First-principles data

We ran DFT (PBEsol) on monoclinic RbK3Tl2I6 (C2) and found that its polycrystalline longitudinal sound velocity is 2.224 km s⁻¹, its transverse elastic wave velocity in the polycrystal is 1.175 km s⁻¹ and its Debye temperature derived from elastic moduli is 111.5 K. We ran r2SCAN meta-GGA on cubic BaSrScSbO6 (F-43m) and found that its atomic volume is 13.5 A^3/atom. When tetragonal PdCuSbO (P4/nmm) is calculated with MACE-MPA-0 (machine-learned potential) (remark: without LO-TO splitting), the highest-frequency Γ mode without LO–TO splitting is 521 1/cm. When NaCl-type AlP is calculated with r2SCAN meta-GGA, the crystallographic density Dx is 2.994 g cm⁻³, the ⟨dNN⟩ is 2.524 Å, the unit cell dimension a is 5.047 Å and the shortest distance between aluminum and a neighbouring atom is 2.524 Å. Measurements on AlP (cubic, F-43m) find a density of 2.4 g/cm³ (300 K). We ran DFT-LDA on trigonal Sc3InGa2N6 (P3m1) (on the lattice of Sc3InAl2N6) and found that its calculated direct band gap is 0.913 eV. We ran HSEsol+SOC on cubic Zr3TiC (Pm-3m) and found that its ν (Hill average) is 0.278, its polycrystalline longitudinal sound velocity is 6.385 km s⁻¹, its transverse elastic wave velocity in the polycrystal is 3.543 km s⁻¹ and its Debye temperature derived from elastic moduli is 444.5 K. We ran MACE-MPA-0 (machine-learned potential) on Pb6CdSTe6 (R3m) (-0.75% biaxial strain in the (0001) plane) (remark: without LO-TO splitting) and found that its highest-frequency Γ mode without LO–TO splitting is 208 1/cm. We ran PET-OMat-S (machine-learned potential) on tetragonal BePbCd2S4 (I-42m) and found that its E_f is -0.64 eV atom⁻¹.